DFT results

formula, space group, case, method, average volume per atom [A^3/atom]
Nb3Mo4, R-3m, -, PET-OMAD-S (machine-learned potential), 16.2
ZrSn3Se8, P2/m, -, HSE06+D3(BJ), 24.5
tetragonal SrHfO3, I4/mcm, -0.75% biaxial strain in the (110) plane, optB88-vdW, 13.6
NiCo2Ga3, "P4/mmm, #123", -, DFT-PBEsol, 11.6
La3ZnN3, "P4/mmm, #123", -, r2SCAN+SOC, 18.2
CaZrN2, "R-3m, #166", +1% (0001) biaxial strain, DFT-PBEsol, 13.2
Pb5SSe2Te2, "R3m, #160", -, DFT-r2SCAN, 30.9
K2HfCl2I4, "C2/m, #12", +1.2% strain applied along the [001] axis, DFT-r2SCAN, 37.9
Mg2ZnSTe2, "Imm2, #44", -, PBEsol+D3, 27.1
Ge3SnO8, Pmmm, -, rigid-ion Morse (force field), 10.0
Cd4S2SeTe, "P-4m2, #115", -, DFT-PBEsol, 27.7
Cu2HfSe3, "P21/m, #11", -, DFT-PBEsol, 20.3